First-principles data

formula & symmetry & experiment & theory & theoretical band gap [eV] \\
\hline
BeTe & F-43m & band gap 2.8 eV (indirect) & DD-RSH-CAM with spin-orbit coupling & 2.63 \\
monoclinic ZnAlSbTe & Cc, monoclinic & - & an optimally tuned hybrid with spin-orbit coupling & 2.07 \\
Sr3LaH9 & Pmma & - & DD-r2SCANH with spin-orbit coupling & 2.35 \\
rhombohedral BN & R3m, rhombohedral & BN (hexagonal, P63/mmc): band gap 5.95 eV (single crystal, direct) & HSE06 & 7.14 \\
Ca12HgPb3Sn4As6Se10 & P-3m1 & - & r2SCAN+rVV10 & 0.00 \\
NaGa(PO4)F & C2/c & - & r²SCAN & 5.11 \\
rhombohedral BiAlO3 & R3c, rhombohedral & - & r²SCAN & 3.45 \\
SrIn2S4 & Cccm & - & HSE06 & 3.26 \\
tetragonal Mg7Zn3Ni5O15 & I4mm, tetragonal & - & HSE06 & 3.90 \\
monoclinic Ac2MgHfTe6 & P21/c, monoclinic & - & HSE06 & 0.33 \\
trigonal Ta2VC3 & P-3m1, trigonal & - & HSE06 & 0.00 \\
orthorhombic TaMoTe4 & Pmn21, orthorhombic & - & HSE06 & 0.00 \\
monoclinic BeAl2SiN4 & Pc, monoclinic & - & HSE06 & 6.42 \\
tetragonal Ga2Te3 & I-4, tetragonal & Ga2Te3 (defect zincblende, F-43m): band gap 1.35 eV & HSE06 & 0.51 \\
orthorhombic SiS2 & Ibam & - & HSE06 & 4.02 \\
hexagonal Sr3CuSbTe2 & P63/mmc, hexagonal & - & r2SCAN+rVV10 & 0.69 \\
perovskite ZnGeO3 & Pnma, orthorhombic & - & r2SCANh & 3.86 \\
ZrSn2N4 & Imma & - & HSE06 & 1.60 \\
rhombohedral TlTaF6 & R-3, rhombohedral & - & HSE06 & 6.27 \\
tetragonal AgCd2GaTe4 & I-42m, tetragonal & - & HSE06 & 1.41 \\
tetragonal HgZnSn2P4 & I-4, tetragonal & - & HSE06 & 1.06 \\
Mg6Zn5In2Sb2O18F2 & I-4 & - & HSE06 & 3.14 \\
hexagonal LaB7C3N4 & P63/m, hexagonal & - & HSE06 & 1.90 \\
monoclinic MgHgSc2S4Cl2 & C2/m, monoclinic & - & HSEsol & 2.89 \\